Computed values

Ta/Mo(110), single adatom at a close-packed step by transition-state theory on RPBE with r²SCAN+rVV10's prefactor (remark: the same calculation in r2SCAN+rVV10 missed its lab check on barriers) => terrace diffusion hop rate per path at 25 °C 1700 s⁻¹, terrace diffusion hop rate per path at 100 °C 100000 s⁻¹, terrace diffusion hop rate per path at 250 °C 1.1e+07 s⁻¹, terrace diffusion hop rate per path at 400 °C 1.5e+08 s⁻¹
Cu monomer at an A step, the kind with square microfacets, on Cu(111) by transition-state theory on RPBE with r²SCAN+rVV10's prefactor (remark: the same calculation in r2SCAN+rVV10 missed its lab check on barriers; only a scale, as the barrier is under 3 kT) => terrace diffusion hop rate per path at 25 °C 2.2e+11 s⁻¹, terrace diffusion hop rate per path at 100 °C 3.4e+11 s⁻¹, terrace diffusion hop rate per path at 250 °C 5.7e+11 s⁻¹, terrace diffusion hop rate per path at 400 °C 7.5e+11 s⁻¹
Rh/Rh(111), single adatom at an A-type step with alternating Rh and W edge atoms by transition-state theory on r²SCAN+rVV10 with PBEsol's prefactor (remark: this method missed its lab check on barriers; the slab's magnetism may be an artefact; the added element's arrangement is assumed) => terrace diffusion hop rate per path at 25 °C 2e+08 s⁻¹, terrace diffusion hop rate per path at 100 °C 1.3e+09 s⁻¹, terrace diffusion hop rate per path at 250 °C 1.1e+10 s⁻¹, terrace diffusion hop rate per path at 400 °C 3.7e+10 s⁻¹
single Ir adatom at a B-type step on Ir(111) with 50% Mn in the edge row, at every other site by transition-state theory on r²SCAN+rVV10 with PBEsol's prefactor (remark: this method missed its lab check on barriers; the adatom is metastable, as it's lower once it enters or rearranges the surface; the added element's arrangement is assumed) => terrace diffusion hop rate per path at 25 °C 2.9e+06 s⁻¹, terrace diffusion hop rate per path at 100 °C 4.6e+07 s⁻¹, terrace diffusion hop rate per path at 250 °C 1e+09 s⁻¹, terrace diffusion hop rate per path at 400 °C 5.9e+09 s⁻¹